First-principles data

PET-OMAD-S (machine-learned potential) predicts that CaZnW2O8 (#82) (remark: doubtful: the cell and its end members may not have kept one structure) has an alloy formation enthalpy from the I41/a parent compounds CaWO4 and ZnWO4 of 31.38 meV per atom.